DFT results

| crystal | space group | theory | lowest zone-center optical phonon frequency (negative if imaginary) [cm^-1] |
|---|---|---|---|
| InGaScAlSe6 | R3 | SevenNet-l3i5 (machine-learned potential) | 43.79 |
| Ta2Mo4CN5 | P3m1 | PET-OMat-S (machine-learned potential) | 76.86 |
| Ge3N4 (trigermanium tetranitride) | No. 220 | PBEsol | 141.8 |
| rutile titanium(IV) oxide | - | PET-OMAD-S+D3(BJ) (machine-learned potential) | 54.81 |